Computed values

HfTiNi2Ge4 (space group P4mm) by r²SCAN+SOC => density of states within about 0.4 eV of the Fermi level 0.638 states/eV per atom
Au8V(001) slab (space group I4/mmm), film thickness 8.0 Å by PBEsol (remark: not the ground state) => density of states within about 0.2 eV of the Fermi level 0.849 states/eV per atom, spin polarisation near the Fermi level 53.97 %, largest spin moment on one atom 2.651 μB
LuF3 (space group Pm-3m), neutral Lu vacancy, 32-atom cell, Lu-rich by r²SCAN+D3(BJ)-ATM (remark: doubtful: it includes the strain energy of another functional's geometry) => formation energy 20.80 eV
Al4As4CdSe (space group R3m), Ge at the As position (site 1 of 4), 1 in every 16 substituted by TASK (remark: doubtful: the moment doesn't fit the electron count, so bands are partly filled on this k-mesh) => net spin moment of the cell 0.789 μB, largest spin moment on one atom 0.227 μB
KHSeO3 (space group P-1), (110) surface, 10.0 Å film by r²SCAN+D4 => electron affinity 2.04 eV
Ti4V2C3N3 (space group P4mm), neutral Ti vacancy (site 2 of 4), 48-atom cell by TM => density of states within about 0.4 eV of the Fermi level 0.404 states/eV per atom
Al2GaInN3P (space group Cm) by PET-OMAD-S (machine-learned potential) => volume 13.9 Å³/atom
Bi4SeTe5 (space group C2/m), (010) surface, 4.3 Å film by HSE06 => electron affinity 4.51 eV
SnGe7Se8 (space group Pm), neutral Se vacancy (site 8 of 8), 32-atom cell by HSE06 => calculated widest gap near the Fermi level 0.687 eV, calculated gap between filled and empty levels 0.687 eV
FeNiZn2(110) slab (space group P4/mmm), film thickness 7.4 Å by r²SCAN+rVV10 => density of states within about 0.2 eV of the Fermi level 0.565 states/eV per atom, spin polarisation near the Fermi level -36.78 %, largest spin moment on one atom 2.931 μB
4H-NbSe2, Ag at the Nb position (site 3 of 3), 1 in every 12 substituted by GFN1-xTB (tight binding) => density of states within about 0.4 eV of the Fermi level 1.067 states/eV per atom
InAlAsSb (space group Pmmn), (100) surface, 7.5 Å film by HISS (remark: doubtful: it includes the strain energy of another functional's geometry) => surface energy 0.33 J/m2
W2Ir3Zn (space group P4/mmm) by r²SCAN+SOC (remark: doubtful) => density of states within about 0.4 eV of the Fermi level 0.468 states/eV per atom
AgAuCu2(110) slab (space group Pmmm), film thickness 6.6 Å by r²SCAN+SOC => work function 4.79 eV
AgBa2LiP2 (space group P-6m2) by PBEsol => elastic Debye temperature 293.8 K
Au9Hf2Mn (space group P4/mmm) by PET-OMat-S (machine-learned potential) => volume 18.3 Å³/atom